Calculations on COOH* on PF3-precovered Ru(0001), 2.9 PF3 nm⁻² (slab area 1.02 × 10⁻¹⁴ cm² per cell) with RPBE//rev-vdW-DF2 (remark: the same calculation in rev-vdW-DF2 missed its lab check on clean surfaces) yield a formation energy (against H2O(g), CH4(g) and H2(g)) of 1.98 eV and a change in adsorption energy from the clean surface (positive if weaker) of 0.11 eV.
With HSE06 ΔSCF on r²SCAN geometries, we obtain for the nearest metal to an H on metal at interstitial H (charge -1) in amorphous oxide of In and Ga in the atomic ratio 2:1 (remark: not checked against measurements; a learned potential made the glass; some sites include a lasting rearrangement of the glass; most sites probably have a lower form) a scatter (1σ) of the core-level In 3d binding-energy shift (over 21 sites where that is In) of 0.28 eV.
Calculations on Pca21-phase ZrO2 with strontium on 3.12% of its cation sites, 1.56% of its O sites vacant to compensate and a further 1.56% vacant without compensation (0 GPa, Zr31SrO62 quasirandom supercell, single configuration, single domain, 1-axis on the long axis, 3-axis on the polarization vector as defined from cubic fluorite) with r²SCAN+rVV10 (remark: not checked against measurements) yield a piezoelectric constant d33 of -3.3 pm/V, a piezoelectric constant d31 of -1.2 pm/V, a piezoelectric constant d32 of -3.6 pm/V, a piezoelectric constant d15 of -2.3 pm/V, a piezoelectric constant d24 of 8.3 pm/V and a piezoelectric constant d33,f of a clamped film (along c) of -4.88 pm/V.
With r²SCAN+rVV10//rev-vdW-DF2, we obtain for the reaction Al(CH3CH(CH2)CH3)3* + RuF5* → Al(CH3CH(CH2)CH3)3F* + RuF4* on Al/Ru-terminated RuAl(110) (remark: this method puts whole depositions too far uphill; the energy of spin polarization is rev-vdW-DF2's; the slab's lower magnetic state isn't used) a reaction energy (each species adsorbed separately) of -0.67 eV.
Calculations on gold on the germanium site in rutile germania (P42/mnm) (charge 0, spin 1/2, about C2h symmetry, nucleus: O with 3 Ge at 1.87 to 1.90 Å, 4.47 Å from the atom with the most spin, mean of 4 alike) with r²SCAN on HSE06 geometries (remark: in a test radical the isotropic part was over 25% off the all-electron value) yield an isotropic ¹⁷O hyperfine coupling a of -3.33 MHz and an axial ¹⁷O hyperfine coupling b (A∥ = a + 2b) of -1.83 MHz.
Calculations on a C atom (bonded to 2 H, C and Zn, and to Zr of the surface) of intact adsorbed ZnEt2 on clean (-111)-oriented monoclinic ZrO2 surface (adsorbed at a surface density of 0.75 × 10¹⁴ per cm²) with PBEsol ΔSCF on r²SCAN+rVV10 geometries (remark: its lab check passed, but had no case like this) yield a core-level C 1s binding energy (from the vacuum level of the adsorbate-free surface, calibrated to one measured line) of 288.68 eV.
Calculations on mercury on the silicon site in 4H-silicon carbide (4H polytype, charge -1, spin 1/2, on the hexagonal site of Si, about C1 symmetry, nucleus: Hg with 4 C at 2.15 to 2.22 Å, part of the defect, 2.22 Å from the atom with the most spin) with r²SCAN on HSE06 geometries yield a net spin on the atom (in its Voronoi cell) of 0.106 electrons.
With r2SCAN, we obtain for Al substituting for Ti at the Σ3 (112)[1-10] symmetric tilt grain boundary in rock-salt TiN (energetically preferred site, 0.88 nm² of boundary area per solute atom) a shortest Al-N distance from the solute of 1.94 Å, a shortest Al-Ti distance from the solute of 2.47 Å, a Bader charge of the Al solute of 2.29 e and a Voronoi volume of the Al solute of 9.8 Å³.
Calculations on an O atom (bonded to 1 In, 2 Ga and 1 Zn; to 2 Ga and 1 Zn without the defect; 3.17 Å from the defect) at an O vacancy holding one H (charge -1; as H on metal; the missing O was bonded to 2 In and 1 Zn; nearest metals In at 1.5 Å, In at 1.8 Å, Zn at 2.1 Å, Ga at 3.3 Å and Zn at 3.5 Å) in low-density amorphous InGaZnO4 (5.24 g/cm³) with HSE06 on r²SCAN geometries (remark: such values missed their lab check; a learned potential made the glass; it may ionize in a larger cell; metals trap two of the electrons, and in HSE06 such forms are almost never as stable as charge +1) yield a quadrupole coupling C_Q of ¹⁷O of 3.85 MHz.
Calculations on a scandium–silicon defect pair (Sc(Hf)–Si(Hf)) in polar orthorhombic hafnia (Pca21) (charge -2, spin 1/2, about C1 symmetry, nucleus: Hf with 7 O at 2.09 to 2.23 Å, 3.32 Å from the atom with the most spin) with r²SCAN on HSE06 geometries (remark: the electron may be partly the host's own; the isotropic part lacks core polarization) yield an isotropic ¹⁷⁷Hf hyperfine coupling a of 7.76 MHz and an axial ¹⁷⁷Hf hyperfine coupling b (A∥ = a + 2b) of 0.59 MHz.
Calculations on a Ga atom (bonded to 4 O; 2.83 Å from the defect) at interstitial H (charge +1; as a hydroxyl; nearest metals In at 2.5 Å, In at 2.6 Å, In at 2.6 Å, In at 2.7 Å and Ga at 2.8 Å) in amorphous In-Ga-Zn oxide (In:Ga:Zn = 4:1:1) with HSE06 on r²SCAN geometries (remark: such values missed their lab check; a learned potential made the glass) yield a quadrupole coupling C_Q of ⁷¹Ga of -7.8 MHz.
With r²SCAN with HSE06 band edges, we obtain for interstitial iron in magnesium aluminum oxide spinel (dopant-favourable growth limit, μ_Fe − μ_Fe(elemental) = 0 eV) (remark: a lower state may be missing; the defect may not keep this charge in a larger cell; an unsure finite-size correction; not checked against measurements) a formation energy with Fermi level at valence band top (charge +5) of -4.97 eV.
With r²SCAN+rVV10, we obtain for (0001)-oriented wurtzite-type Ga0.67Sc0.33N between W-terminated WN(0001) electrodes at zero bias (8 cation planes thick, ordered alloy with zigzag chains of the rarer cation, NiAs-type WN strained to fit the film, single domain, planes counted from the interface that the polarization points away from) (remark: not checked against measurements; an interface reacted) a density of states at the Fermi level in cation plane 1 of 0.11 per eV per cation, a density of states at the Fermi level in cation plane 2 of 0.018 per eV per cation, a density of states at the Fermi level in cation plane 3 of 0.0026 per eV per cation, a density of states at the Fermi level in cation plane 4 of 0.00047 per eV per cation, a density of states at the Fermi level in cation plane 5 of 0.00029 per eV per cation and a density of states at the Fermi level in cation plane 6 of 0.0022 per eV per cation.
With RPBE//rev-vdW-DF2, we obtain for SiH3CH3* → SiH2CH3* + H* on I-precovered, Si-terminated NbSi2(10-12) (5.2 I/nm²) (slab area 1.53 × 10⁻¹⁴ cm² per cell) (remark: the surface itself rearranges; the layer rearranges into a higher form than its reference, and a lower one may exist; it binds differently on the clean surface) an energy of the transition state less that on the clean surface, both relative to the gas of 0.56 eV.
Calculations on MoTe2 (2H polytype, P63/mmc) containing 5.4×10²⁰ W atoms per cm³ on 4.17% of its Mo lattice sites (layered bulk crystal, periodic neutral dopants, pristine r2SCAN+rVV10 cell, no SOC) with TASK on r²SCAN+rVV10 geometries (remark: not checked against measurements) yield a calculated band gap of the undoped host of 1.085 eV and a calculated gap between the doped cell's filled and empty bands (at the sampled k-points) of 1.089 eV.
With ωB97X-D3(BJ), we obtain for the product complex for the gas-phase ligand-exchange reaction MoF6 + In(CH3)3 → Mo(CH3)F5 + In(CH3)2F (S = 0) a Mo-F distance (bond that the reaction breaks) of 2.05 Å, a Mo-F Mayer bond order (bond that the reaction breaks) of 0.53, a In-C distance (bond that the reaction breaks) of 4.57 Å, a In-C Mayer bond order (bond that the reaction breaks) of 0.00, a Mo-C distance (bond that the reaction forms) of 2.13 Å and a Mo-C Mayer bond order (bond that the reaction forms) of 1.10.
With PBEsol on HSE06 geometries, we obtain for interstitial Fe in zinc-blende GaAs (F-43m) (charge +1, spin 3/2, about C3v symmetry, nucleus: Ga with 4 As at 2.41 to 2.53 Å and 1 Fe at 2.56 Å, 2.56 Å from the atom with the most spin, mean of 3 alike) a net spin on the atom (in its Voronoi cell) of 0.000 electrons.
With HSE06 on r²SCAN geometries, we obtain for Mn-doped Si3Ge (P-4m2, 2.08% of Si sites substituted, 7.5×10²⁰ cm⁻³) (ordered alloy host, neutral dopants in a periodic supercell, site with 2 Si and 2 Ge neighbors, lattice fixed at undoped r2SCAN values, C_2v site, without spin-orbit coupling) (remark: not checked against measurements; another form is close in energy, and other methods may prefer it; its carriers are neither clearly free nor bound; the valence band edge is ill-defined) a calculated mean energy of the lowest majority-spin impurity band in the gap (above the valence band edge) of 0.14 eV, a calculated bottom of the lowest majority-spin impurity band in the gap (above the valence band edge) of -0.07 eV, a calculated top of the lowest majority-spin impurity band in the gap (above the valence band edge) of 0.48 eV, a filling of the lowest majority-spin impurity band in the gap of 94 %, a share on Mn of the lowest majority-spin impurity band in the gap of 18 % and a share on Mn's neighbors of the lowest majority-spin impurity band in the gap of 29 %.
With HSE06 on r²SCAN geometries, we obtain for substitutionally Mo-doped MgZnO2 (Pmc21, 6.25% of Zn sites, 1.3×10²¹ cm⁻³) (ordered alloy, periodic array of neutral dopants, at the undoped r2SCAN lattice, site symmetry 1, no spin-orbit coupling) (remark: not checked against measurements; another form is close in energy, and other methods may prefer it) a calculated mean energy of the second-lowest majority-spin impurity band in the gap (above the valence band edge) of 3.27 eV, a calculated bottom of the second-lowest majority-spin impurity band in the gap (above the valence band edge) of 3.10 eV, a calculated top of the second-lowest majority-spin impurity band in the gap (above the valence band edge) of 3.40 eV, a filling of the second-lowest majority-spin impurity band in the gap of 100 %, a share on Mo of the second-lowest majority-spin impurity band in the gap of 66 % and a share on Mo's neighbors of the second-lowest majority-spin impurity band in the gap of 20 %.
With r²SCAN+rVV10, we obtain for the reaction Si-H + HCl → Si-Cl + H2 of one molecule with one Si-H bond in hydrogenated a-Si containing 10 atomic percent hydrogen (represented by H12Si108) (at one 1.5 Å bond picked for a low product, with the attacked Si bonded to 1 H and 3 Si, and the leaving H to 1 Si, at the transition state) (remark: a learned potential made the glass) a Bader charge of the attacked Si of 0.17 e, a Bader charge of the leaving H of -0.34 e, a Bader charge of the molecule's Cl of -0.64 e and a Bader charge of the transferred H of 0.21 e.
Calculations on a 5-layer stack of H-MoTe2 in AbA BcB CaC BcB CaC stacking (stacking written from the bottom layer up, anion sites capitalized) with rev-vdW-DF2 with spin-orbit coupling (remark: not checked against measurements) yield a mean electrostatic potential at layer 2's atoms minus layer 1's (from the bottom) of -49.6 mV, a mean electrostatic potential at layer 3's atoms minus layer 2's (from the bottom) of -55.3 mV, a mean electrostatic potential at layer 4's atoms minus layer 3's (from the bottom) of 51.7 mV and a mean electrostatic potential at layer 5's atoms minus layer 4's (from the bottom) of -62.2 mV.
With HISS, we obtain for H interstitial near the amorphous La2O3/amorphous SiO2 interface (interface 2, depth 3.0 Å into a-La2O3, CN(La) = 1 and CN(O) = 1 for charge +1, CN(La) = 3 for charge -1) (remark: one site in one model; one charge is only metastable; the H stays a proton, with its electrons on the stack's own atoms; not converged with the cell's size; its depth differs with its charge; the same calculation in HSE06 missed its lab check) a transition level above valence band of amorphous La2O3 (+1/0) of 5.36 eV.
Calculations on a beryllium–indium defect pair (Be(Ga)–In(Ga)) in alpha-gallium(III) nitride (charge -1, atom: Be with 4 N at 1.78 to 1.85 Å, part of the defect) with HSE06 ΔSCF on r²SCAN geometries (remark: such values missed their lab check, which had only other elements) yield a core-level Be 1s binding-energy shift (relative to Be on Ga's site at charge -1) of -0.08 eV.
Calculations on a Ga atom (bonded to 5 O; 3.57 Å from the defect) at an O vacancy holding one H (charge +1; as H on metal; the missing O was bonded to 2 In and 1 Ga; nearest metals In at 2.0 Å, Ga at 2.0 Å, In at 2.1 Å, Ga at 3.2 Å and Zn at 3.6 Å) in amorphous phase of In-Ga-Zn-O with 2:1:2 cation stoichiometry with r2SCAN (remark: such values missed their lab check; a learned potential made the glass; includes a lasting rearrangement of the glass; the sign means little, as η is near 1) yield a quadrupole coupling C_Q of ⁷¹Ga of -16.7 MHz and a field-gradient asymmetry η of 0.95.